ScHfAu4Si2 (#38), (001)-plane biaxial strain: -1.6% / SevenNet-l3i5 (machine-learned potential) / energy relative to the unstrained structure 4.265 meV/atom / mean in-plane normal stress in the tension-positive convention -2.403 GPa
InSnO3 (#162), (0001)-plane biaxial strain: -1.6% / PET-OMat-S (machine-learned potential) / energy relative to the unstrained structure 4.428 meV/atom / mean in-plane normal stress in the tension-positive convention -2.558 GPa
Mg3MoN4 (#31), (010)-plane biaxial strain: -0.75% / DFT (PBEsol) / energy relative to the unstrained structure 0.904 meV/atom / mean in-plane normal stress in the tension-positive convention -1.362 GPa
LiNbIrAl (P-42m), +0.8% biaxial strain in the (100) plane / PET-MAD-S 1.6 (machine-learned potential) / energy relative to the unstrained structure 0.806 meV/atom / mean in-plane normal stress in the tension-positive convention 1.136 GPa